First-principles data

compound & symmetry & theory & magnitude of the largest V magnetic moment within atomic spheres [μ_B] \\
\hline
RbTlV$_2$Cl$_8$ & R-3 & hybrid DFT (HSE06) & 1.66 \\